1. sinoite (disilicon dinitride oxide), Zn interstitial defect (Zn$_{\mathrm{i}}$): r²SCAN with HSE06 band edges (remark: a lower state may be missing) highest stable charge state 2 e, lowest value of q among the stable charge states -2 e
2. rutile GeO2 (space group P42/mnm), interstitial Si: HSE (remark: a further charge may be stable; a lower state may be missing; this method missed its lab check) highest stable charge state 4 e, lowest value of q among the stable charge states 0.00 e
3. cristobalite-like germanium diselenide (space group I-42d), Zr-on-Ge substitution (ZrGe): HSE (remark: a further charge may be stable) highest stable charge state 0.00 e, lowest value of q among the stable charge states -2 e
4. 2H-aluminum nitride, Sn-on-Al substitution (SnAl): r²SCAN with HSE06 band edges (remark: this method missed its lab check) highest stable charge state 1 e, lowest value of q among the stable charge states -1 e
5. tetragonal zirconia, Li-on-Zr substitution (LiZr): r²SCAN with HSE06 band edges highest stable charge state 2 e, lowest value of q among the stable charge states -3 e
6. monoclinic Al$_7$InN$_8$ (space group Cm), As-on-In substitution (AsIn), ordered alloy: DD-RSH-CAM (remark: a further charge may be stable) highest stable charge state 2 e, lowest value of q among the stable charge states 0.00 e
7. orthorhombic HZO (space group Cmmm), P-on-Hf substitution (PHf): HSE (remark: this method missed its lab check) highest stable charge state 1 e, lowest value of q among the stable charge states -1 e
8. rhombohedral indium gallium zinc oxide (space group R3m), F-on-O substitution (FO), Wyckoff 3a site, coordinated by 1 Ga and 3 Zn, mean neighbour distance 1.98 Å: r²SCAN with HSE06 band edges (remark: a further charge may be stable; this method missed its lab check) highest stable charge state 1 e, lowest value of q among the stable charge states 0.00 e
9. w-indium nitride, As-on-In substitution (AsIn): r²SCAN with HSE06 band edges (remark: a further charge may be stable; this method missed its lab check) highest stable charge state 2 e, lowest value of q among the stable charge states 0.00 e
10. monoclinic As2Se3 (space group P21/c), Mo on As's site, on the 4e site with 3 Se neighbours at a mean 2.43 Å: DD-RSH-CAM (remark: a lower state may be missing; a charge may not be stable) highest stable charge state 2 e
11. wurtzite ZnO (space group P63mc), Au on Zn's site: HSE highest stable charge state 1 e, lowest value of q among the stable charge states -1 e
12. zinc blende indium antimonide (space group F-43m), Mg-on-In substitution (MgIn): r²SCAN+rVV10 with HSE06 band edges (remark: this method missed its lab check) highest stable charge state 0.00 e, lowest value of q among the stable charge states -1 e
13. cubic cadmium sulfide (space group F-43m), Sb-on-Cd substitution (SbCd): DD-RSH-CAM (remark: a further charge may be stable) highest stable charge state 3 e, lowest value of q among the stable charge states 0.00 e
14. cubic zinc selenide, Y-on-Zn substitution (YZn): DD-RSH-CAM (remark: this method missed its lab check) highest stable charge state 1 e, lowest value of q among the stable charge states 0.00 e
15. 3C-SiC (space group F-43m), interstitial Na: DD-RSH-CAM (remark: a lower state may be missing; this method missed its lab check) highest stable charge state 1 e, lowest value of q among the stable charge states 0.00 e
16. α-As2Te3 (space group C2/m), Sb on Te's site, on the 4i site with 3 As neighbours at a mean 2.82 Å: HSE (remark: a charge may not be stable; a further charge may be stable; this method missed its lab check) highest stable charge state 1 e, lowest value of q among the stable charge states -1 e